Q: What does r²SCAN on r²SCAN+rVV10 geometries give for a surface Ru atom (bonded to 6 Al and 4 Ru, and to O and C of the adsorbate; 0.1 Å above the adsorbate-free surface's top heavy atom) beside reacted Co(CO)3(NO) (split into C2CoNO3 (on Al and Ru) and CO (on Ru)) on bare RuAl(110) surface (adsorption density 1.00 nm⁻²) (remark: other products may be lower)?
A: The Bader atomic charge q(Ru) in the electronic ground state is -1.43 e and the atoms-in-molecules (AIM) charge on Ru with the core vacancy present and its charge counted is -1.31 e.

Q: What does r²SCAN on r²SCAN+rVV10 geometries give for a surface Ru atom (bonded to H, O and 9 Ru; 1.1 Å below the adsorbate-free surface's top heavy atom; one of 3 alike) beside reacted SiHMe3 (split into C3H9Si (on O) and H (on Ru)) on 0.25 ML O(hcp)/Ru(0001)-(2×2) (adsorption density 0.99 nm⁻²) (remark: other products may be lower)?
A: The Bader atomic charge q(Ru) in the electronic ground state is 0.28 e, the atoms-in-molecules (AIM) charge on Ru with the core vacancy present and its charge counted is -0.04 e and the range (max − min) of Ru 3d5/2 shifts over like atoms in the initial-state approximation is 0.18 eV.

Task: estimate the r2SCAN result for Ru diffusing interstitially in hafnium nitride (Fm-3m, no. 225).
Answer: ruthenium Bader net charge in the minimum-energy state -1.43 e, magnetic moment of Ru in the lowest-energy state 0.0 μB, ΔV_rel (ground state) 26.1 Å³, closest Ru-N contact in the lowest-energy structure 1.95 angstrom and closest Ru-Hf contact in the lowest-energy structure 2.36 angstrom

Q: What does r2SCAN give for an excess Ru atom in non-crystalline Ti38B25N37 (relaxed from the largest voids, site-averaged) (remark: a learned potential made the glass)?
A: The Bader charge of Ru at rest is 0.02 e, the volume of the Bader basin of Ru at its resting site is 16.1 Å³, the μ(Ru) at the equilibrium site is 0.0 μB and the dNN of Ru at its relaxed site is 2.07 angstrom.

Q: What does r²SCAN on r²SCAN+rVV10 geometries give for a Ru atom (bonded to 7 C, and to 4 Mo of the surface) of intact adsorbed (2,4-dimethylpentadienyl)(ethylcyclopentadienyl)ruthenium on pristine Mo(110) (adsorption density 0.89 nm⁻²) (remark: partly dissociated, with a bond stretched by over 18%)?
A: The Bader atomic charge q(Ru) in the electronic ground state is 0.18 e, the atoms-in-molecules (AIM) charge on Ru with the core vacancy present and its charge counted is -0.12 e and the core-hole-induced increase in the adsorbate's Bader electron count (overestimates CT) is 1.00.

Q: What does r²SCAN+rVV10 give for single Ru atom on free-standing ML 1T-PtS2 with a top-bottom S vacancy pair at the shortest possible separation (in its adsorbed configuration)?
A: The atoms-in-molecules (AIM) charge on Ru is 0.48 e, the Hirshfeld atomic spin moment, Ru is 1.99 μB, the net spin moment is 2 μB and the shortest Ru-Pt distance is 2.50 angstrom.

Q: What does r2SCAN give for vacancy-mediated migration of Ru in tantalum disilicide (P6_222, no. 180) (on the Ta sublattice, in a pair with one Ta vacancy)?
A: The Bader charge on Ru at the saddle point is -0.64 e, the magnetic moment of Ru at the transition state is 0.0 μB, the saddle-point relaxation volume is -1.3 Å³, the closest Ru-Si contact in the saddle-point configuration is 2.52 angstrom and the closest Ru-Ta contact in the saddle-point configuration is 3.20 angstrom.